With optPBE-vdW, we obtain for K3AsP2 [C2/c] (uniaxial [100] strain of +0.8%) an effective mass of electrons of 1.67 m_0.

With vdW-DF3-opt1, we obtain for LaFI2 [R3m] an effective mass of electrons of 1.05 m_0.

Calculations on K2NiF4-type Ca2GeO4 [I4/mmm] (+0.75% biaxial strain in the (001) plane) with LDA yield an effective mass of electrons of 0.46 m_0.

With sX-LDA, we obtain for Sr2ZnO3 [P-3m1] an effective mass of electrons of 0.35 m_0.